Calculated properties

Formula; Space group; Case; Functional; Remark; Result; measured
hexagonal Ba3As2Sb; P-62m, hexagonal; biaxially strained by -1.2% in the (10-10) plane; DFT (PBEsol); doubtful: the gap is so narrow that the bands may be crossed or inverted; calculated smallest direct gap 0.354 eV; -
tetragonal RhPt8; I4/mmm, tetragonal; +0.75% uniaxial strain parallel to [001]; vdW-DF-cx; -; density of states within about 0.2 eV of the Fermi level 1.909 states/eV per atom; -
orthorhombic Ti3Sn; -; biaxially strained by -1.5% in the (001) plane; AM05; -; volume 16.9 Å³ per atom; -
tetragonal TbYIn2Al4; P4/mmm, tetragonal; -; r2SCAN meta-GGA; -; "elastic constant C13 31.60 GPa; elastic constant C33 145.7 GPa; elastic constant C44 59.23 GPa; largest spin moment on one atom 6.070 μB; Poisson's ratio (Hill average) 0.181; longitudinal speed of sound in a polycrystal 5.068 km/s"; -
RbReO4; I41/a; -; evGW@r2SCAN; -; calculated band gap 8.39 eV; -
hexagonal LaYNi4Ga2; P-6m2, hexagonal; biaxially strained by +2.4% in the (0001) plane; DFT-LDA; -; "density of states within about 0.2 eV of the Fermi level 0.590 states/eV per atom; energy relative to the unstrained cell 12.83 meV/atom; mean in-plane stress, positive in tension 5.323 GPa"; -
orthorhombic-I hafnia; Pbca, orthorhombic; [100] axis strained by +2%, remaining dimensions unchanged; DFT (PBEsol); -; calculated band gap 4.13 eV; unstrained HfO2 (phase not stated): band gap 5.65 eV (indirect)
C20H19NO4; P-1; -; HSE06+D3(BJ); doubtful; mean electron effective mass 9.01 electron masses; -
trigonal TiNb3S8; P-3m1, trigonal; biaxially strained by -1% in the (0001) plane; SOGGA11; -; density of states within about 0.4 eV of the Fermi level 0.478 states/eV per atom; -
rhombohedral AuVF6; R-3, rhombohedral; -; HSE12; -; volume 16.5 Å³ per atom; -
trigonal Mo2SnS3Se3; P3m1, trigonal; -; r2SCAN+rVV10; -; "density 5.667 g/cm³; mean distance to the nearest neighbour 2.522 Å; lattice constant a 3.457 Å; lattice constant c 18.22 Å; mean distance from the Mo site to its 6 nearest neighbours 2.535 Å"; -
orthorhombic barium metasilicate (BaSiO3); P212121, orthorhombic; biaxially strained by +2.4% in the (001) plane; PET-OMAD-S (machine-learned potential); -; "energy relative to the unstrained cell 6.844 meV/atom; mean in-plane stress, positive in tension 2.761 GPa"; -